First-principles data

Within LAK on r2SCAN geometries, an O atom (bonded to 3 Ga and 1 Zn; 3.84 Å from the defect) at an O vacancy (charge +2; the missing O was bonded to 2 Ga and 1 Zn; nearest metals Zn at 1.8 Å, Ga at 2.0 Å, Ga at 2.4 Å, Ga at 3.0 Å and Zn at 3.2 Å) in amorphous oxide of Ga and Zn in the atomic ratio 1:1 (remark: such values missed their lab check; a learned potential made the glass; the sign means little, as η is near 1) is found to have a nuclear quadrupole coupling constant C_Q of ¹⁷O of 2.31 MHz. Within r2SCAN with semicore states, an O atom (bonded to 4 In at 2.08 to 2.24 Å) in amorphous In-Ga oxide (In:Ga = 2:1) (defect-free, quenched sample 5) (remark: such values missed their lab check; a learned potential made the glass) is found to have a nuclear quadrupole coupling constant C_Q of ¹⁷O of 2.31 MHz. An O atom (bonded to 1 In and 2 Ga; 3.41 Å from the defect) at interstitial H (charge -1; as H on metal; nearest metals In at 1.7 Å, In at 2.3 Å, Ga at 3.0 Å, In at 3.1 Å and Ga at 3.1 Å) in amorphous In-Ga oxide (In:Ga = 1:2) was studied in HSE06 on r2SCAN geometries (remark: such values missed their lab check; a learned potential made the glass; usually not the lowest form at this charge), where its nuclear quadrupole coupling constant C_Q of ¹⁷O equals 6.27 MHz. Within r2SCAN, an O atom (bonded to 3 Ga; 3.69 Å from the defect) at an O vacancy (charge 0; the missing O was bonded to 2 Ga and 1 Zn; nearest metals Ga at 1.5 Å, Ga at 1.6 Å, Zn at 2.7 Å, Ga at 3.0 Å and Ga at 3.5 Å) in non-crystalline In–Ga–Zn oxide with [In]:[Ga]:[Zn] = 1:4:1 (remark: such values missed their lab check; a learned potential made the glass) is found to have a nuclear quadrupole coupling constant C_Q of ¹⁷O of 5.38 MHz and an EFG asymmetry parameter η of 0.17.